Simulation summary

[r2SCAN] La–Ti metallic glass (50 at.% La and 50 at.% Ti) (remark: a learned potential made the glass; the alloy has partly unmixed): electrical resistivity at 300 K from the Kubo-Greenwood formula = 157 μΩ-cm
[r2SCAN] Zr0.78Si0.22 metallic glass (remark: a learned potential made the glass): electrical resistivity at 300 K from the Kubo-Greenwood formula = 179 μΩ-cm
[r2SCAN] Mg–Ga–Zn metallic glass (70 at.% Mg, 20 at.% Ga and 10 at.% Zn) (remark: a learned potential made the glass): electrical resistivity at 300 K from the Kubo-Greenwood formula = 68.7 μΩ-cm
[r2SCAN] Mg–Cu metallic glass (70 at.% Mg and 30 at.% Cu) (remark: a learned potential made the glass): electrical resistivity at 300 K from the Kubo-Greenwood formula = 62.8 μΩ-cm
[r2SCAN] Ca–Zr metallic glass (70 at.% Ca and 30 at.% Zr) (remark: a learned potential made the glass; the alloy has partly unmixed): electrical resistivity at 300 K from the Kubo-Greenwood formula = 117 μΩ-cm
[r2SCAN] W0.71Ni0.29 metallic glass (remark: a learned potential made the glass; some cells are partly ordered): electrical resistivity at 300 K from the Kubo-Greenwood formula = 133 μΩ-cm
[r2SCAN] amorphous Mo59Ta29Ni12 (remark: a learned potential made the glass; some cells are partly ordered): electrical resistivity at 300 K from the Kubo-Greenwood formula = 119 μΩ-cm
[r2SCAN] amorphous Ti55Al27Nb18 (remark: a learned potential made the glass; some cells are partly ordered): electrical resistivity at 300 K from the Kubo-Greenwood formula = 187 μΩ-cm
[r2SCAN] a-Mo–Si (60 at.% Mo and 40 at.% Si) (remark: a learned potential made the glass): electrical resistivity at 300 K from the Kubo-Greenwood formula = 170 μΩ-cm
[r2SCAN] amorphous W50Ir40Ta10 (remark: a learned potential made the glass): electrical resistivity at 300 K from the Kubo-Greenwood formula = 164 μΩ-cm
[r2SCAN] Ni0.66W0.34 metallic glass (remark: a learned potential made the glass; some cells are partly ordered): electrical resistivity at 300 K from the Kubo-Greenwood formula = 134 μΩ-cm
[r2SCAN] Zr0.67Cu0.33 metallic glass (remark: a learned potential made the glass): electrical resistivity at 300 K from the Kubo-Greenwood formula = 161 μΩ-cm
[r2SCAN] amorphous Mo50Si50 (remark: a learned potential made the glass): electrical resistivity at 300 K from the Kubo-Greenwood formula = 230 μΩ-cm
[r2SCAN] amorphous Ni50Ti28B22 (remark: a learned potential made the glass): electrical resistivity at 300 K from the Kubo-Greenwood formula = 210 μΩ-cm
[r2SCAN] Cu–La metallic glass (75 at.% Cu and 25 at.% La) (remark: a learned potential made the glass): electrical resistivity at 300 K from the Kubo-Greenwood formula = 131 μΩ-cm
[r2SCAN] Zr0.5Ti0.19Si0.31 metallic glass (remark: a learned potential made the glass): electrical resistivity at 300 K from the Kubo-Greenwood formula = 207 μΩ-cm